Computed values

MnNa2TeO6 (R3, no. 146), nonmagnetic calculation / TM (remark: doubtful: it includes the strain energy of another functional's geometry) / energy relative to the FM-initialized state 1843 meV per Mn atom
InCr2C (P63/mmc, no. 194) / PET-OMat-S (machine-learned potential) / B_0 112 GPa